Calculated properties

Formula, Symmetry, System, Method, Remark, Zr-91 spin-dipolar hyperfine constant A_dip (A∥ = A_iso + 2A_dip) [MHz]
monoclinic zirconia, -, "Tc at the Zr position, charge -3, spin 1, about C1 symmetry, nucleus: Zr with 7 O at 2.13 to 2.30 Å and 1 Tc at 2.71 Å, 2.71 Å from the atom with the most spin", r²SCAN on HSE06 geometries, hardly checked against measurements for such a metal; this charge is never the stable one; the ground state is unsure; the isotropic part lacks core polarization; in a test radical the isotropic part was over 25% off the all-electron value, 1.43
ordered Hf0.5Zr0.5O2, Pc, "O vacancy adjacent to Mg at the Hf position, polar orthorhombic phase, Hf and Zr in alternate (001) planes, charge -1, spin 1/2, on the O site with 2 Hf and 1 Zr at a mean 2.11 Å, about C1 symmetry, nucleus: Zr with 6 O at 2.02 to 2.23 Å, with the most spin", HSE06, the isotropic part lacks core polarization, -12.0